Computed values

compound & system & functional & remark & result \\
\hline
gaseous Cu(OAc)2⁺ & singlet, cation of: bis(acetato)copper & ωB97X-D3(BJ) & - & Hirshfeld partial charge on copper 0.83 e; Hirshfeld charge on each acetato ligand 0.08 e \\
gaseous CuH(hfac)⁺ & singlet, rearranged, cation of: (hexafluoroacetylacetonato)hydridocopper & ωB97X-D3(BJ) & - & Hirshfeld partial charge on copper 0.61 e \\
gaseous CuCp(PMe3)⁺ & doublet, cation of: (cyclopentadienyl)(trimethylphosphine)copper & ωB97X-D3(BJ) & - & Hirshfeld partial charge on copper 0.43 e; Hirshfeld partial charge on the cyclopentadienyl (Cp) ligand 0.17 e; Hirshfeld charge on the trimethylphosphine ligand 0.40 e; unpaired spin population on copper from Hirshfeld analysis 0.32; Cp spin population (Hirshfeld) 0.66; PMe3 Hirshfeld spin population 0.03 \\
gaseous CuCl(SMe2) & name: chloro(dimethyl sulfide)copper & ωB97X-D3(BJ) & - & Hirshfeld partial charge on copper 0.24 e; Hirshfeld partial charge on chlorine -0.47 e; Hirshfeld charge on the dimethyl sulfide ligand 0.23 e \\
gaseous CuCl(C2Me2)⁻ & doublet, anion of: (2-butyne)chlorocopper & ωB97X-D3(BJ) & - & Hirshfeld partial charge on copper 0.17 e; Hirshfeld partial charge on chlorine -0.57 e; Hirshfeld charge on the 2-butyne ligand -0.60 e; unpaired spin population on copper from Hirshfeld analysis 0.08; unpaired spin population on chlorine from Hirshfeld analysis 0.01; Hirshfeld spin population on the 2-butyne ligand 0.91 \\
gaseous Cu(CO)⁻ & singlet, in loosely held pieces, anion of: carbonylcopper & ωB97X-D3(BJ) & a ground state's spin is unsure & Hirshfeld partial charge on copper -0.89 e \\
gaseous CuF(NH2)⁻ & singlet, anion of: amidofluorocopper & ωB97X-D3(BJ) & - & Hirshfeld partial charge on copper 0.08 e; Hirshfeld partial charge on fluorine -0.56 e; Hirshfeld charge of the amido ligand -0.52 e \\
gaseous CuCl(C2Me2)⁺ & doublet, cation of: (2-butyne)chlorocopper & ωB97X-D3(BJ) & - & Hirshfeld partial charge on copper 0.64 e; Hirshfeld partial charge on chlorine -0.01 e; Hirshfeld charge on the 2-butyne ligand 0.38 e; unpaired spin population on copper from Hirshfeld analysis 0.41; unpaired spin population on chlorine from Hirshfeld analysis 0.52; Hirshfeld spin population on the 2-butyne ligand 0.07 \\
gaseous Cu(allyl)⁻ & doublet, rearranged, anion of: (allyl)copper & ωB97X-D3(BJ) & - & Hirshfeld partial charge on copper -0.38 e; unpaired spin population on copper from Hirshfeld analysis 0.86 \\
gaseous CuCp(SMe2) & name: (cyclopentadienyl)(dimethyl sulfide)copper & ωB97X-D3(BJ) & - & Hirshfeld partial charge on copper 0.29 e; Hirshfeld partial charge on the cyclopentadienyl (Cp) ligand -0.46 e; Hirshfeld charge on the dimethyl sulfide ligand 0.17 e \\
gaseous Cu(acac)(NH3)⁻ & doublet, in loosely held pieces, anion of: (acetylacetonato)(ammine)copper & ωB97X-D3(BJ) & the ion is at best metastable & Hirshfeld partial charge on copper -0.28 e; unpaired spin population on copper from Hirshfeld analysis 0.89 \\
gaseous Cu(hfac) & name: (hexafluoroacetylacetonato)copper & ωB97X-D3(BJ) & - & Hirshfeld partial charge on copper 0.47 e; Hirshfeld charge on the hexafluoroacetylacetonato ligand -0.47 e \\
gaseous CuF⁺ & doublet, cation of: copper monofluoride & ωB97X-D3(BJ) & - & Hirshfeld partial charge on copper 1.21 e; Hirshfeld partial charge on fluorine -0.21 e; unpaired spin population on copper from Hirshfeld analysis 0.68; unpaired spin population on fluorine from Hirshfeld analysis 0.32 \\
gaseous CuCl(SMe2)⁻ & doublet, rearranged, anion of: chloro(dimethyl sulfide)copper & ωB97X-D3(BJ) & - & Hirshfeld partial charge on copper 0.34 e; Hirshfeld partial charge on chlorine -0.54 e; unpaired spin population on copper from Hirshfeld analysis 0.47; unpaired spin population on chlorine from Hirshfeld analysis 0.05 \\